Computed values

Within HSE06 at r2SCAN's lattice, Li on Ga's site next to S on O's site in β-Ga2O3 [C2/m] (charge +2, at a 6-fold site of Ga and a 4-fold site of O, C1 but nearly Cs symmetry) is found to have a mean separation of the defect's sulfur atom from 2 neighbouring oxygen atoms of 1.578 Å and a minimum Li-O bond distance at the defect site of 1.775 Å.